Simulation summary

BaCaAu2 (P4/mmm), Zr substituting for Ca, 1 in 8 / MS-PBEl (remark: doubtful: it includes the strain energy of another functional's geometry) / substitution energy: 0.60 eV
monoclinic Sn3Ge8Si3 (Cm), Al on the Ge site (Al_Ge) (site 5 of 8), 1/16 substitution / GGA-PBEsol (remark: doubtful: it relaxed to a cell whose proportions differ from the given one's by over 8%) / substitution energy: 0.14 eV
orthorhombic WMo3Se4Te4 (Pmm2), Fe on the Mo site (Fe_Mo) (site 3 of 3), 1/6 substitution / r²SCAN (remark: doubtful: it includes the strain energy of another functional's geometry) / substitution energy: 2.21 eV
trigonal Pd2In3 (P-3m1), Ca on the In site (Ca_In) (11-fold site), 1/18 substitution / r²SCAN / substitution energy: -0.29 eV